Simulation summary

Q: What does DFT (PBEsol) give for tetragonal GeSi9 [No. 119]?
A: The hole effective mass (harmonic mean over directions) is 0.208 m0.

Q: What does LAK give for tetragonal Sn2GeSi [No. 115] (remark: doubtful: the gap is so narrow that the bands may be inverted)?
A: The hole effective mass (harmonic mean over directions) is 0.040 m0.

Task: estimate the PBE+D3(BJ) result for PbHgTe2 [R3m] (+3.6% biaxial strain in the (0001) plane).
Answer: hole effective mass (harmonic mean over directions) 0.393 m0, E_strain 14.24 meV/atom and average in-plane stress (tensile positive) 1.641 GPa

Task: estimate the DFT (PBEsol) result for trigonal SnSiC2 [No. 156] (-3% uniaxial strain along [1-100]).
Answer: hole effective mass (harmonic mean over directions) 0.468 m0, E_strain 11.28 meV/atom and σ_uniaxial (tensile > 0) -9.212 GPa

Q: What does r²SCAN+D3(BJ) give for α-Rh2O3 (+3% biaxial strain in the (0001) plane)?
A: The hole effective mass (harmonic mean over directions) is 2.189 m0, the E_strain is 19.52 meV/atom and the average in-plane stress (tensile positive) is 9.958 GPa.

Q: What does DFT (PBE) give for Zn4S2SeTe [Pmm2] (remark: doubtful)?
A: The hole effective mass (harmonic mean over directions) is 0.289 m0.

Q: What does TASK give for MgSiO3 [Cm] (remark: doubtful)?
A: The hole effective mass (harmonic mean over directions) is 1.738 m0.

Q: What does PW91 give for tetragonal LaZnPO [No. 129]?
A: The hole effective mass (harmonic mean over directions) is 0.419 m0.

Task: estimate the DFT (PBEsol) result for NaYbTe2 [R-3m] (remark: 4f levels left out).
Answer: hole effective mass (harmonic mean over directions) 0.287 m0

Q: What does PBEsol+D3(BJ) give for orthorhombic Ga2BP3 [No. 44] (+3% biaxial strain in the (001) plane)?
A: The hole effective mass (harmonic mean over directions) is 0.234 m0.

Q: What does DFT (PBEsol) give for monoclinic Ge3SiO8 [No. 5] (+1% biaxial strain in the (001) plane)?
A: The hole effective mass (harmonic mean over directions) is 2.784 m0, the E_strain is 0.215 meV/atom and the average in-plane stress (tensile positive) is 0.450 GPa.

Q: What does r2SCAN meta-GGA give for TiHf2SiO8 [Pm]?
A: The hole effective mass (harmonic mean over directions) is 1.858 m0.

Q: What does DFT (PBE) give for orthorhombic YAlO3 [No. 74] (+1.5% uniaxial strain along [001], other dimensions held)?
A: The hole effective mass (harmonic mean over directions) is 0.985 m0, the E_strain is 3.020 meV/atom and the σ_uniaxial (tensile > 0) is 6.154 GPa.

Q: What does DFT (PBE) give for monoclinic LuAg2FeO4 [No. 12] (remark: doubtful: the gap is so narrow that the bands may be inverted)?
A: The hole effective mass (harmonic mean over directions) is 1.904 m0.

Task: estimate the PBEsol+U result for Pb2HfTiSe6 [Pmm2] (remark: doubtful: it relaxed to a cell whose proportions differ from the given one's by over 8%).
Answer: hole effective mass (harmonic mean over directions) 0.474 m0

Q: What does vdW-DF give for monoclinic Sc2Y3AlN6 [No. 10]?
A: The hole effective mass (harmonic mean over directions) is 0.391 m0.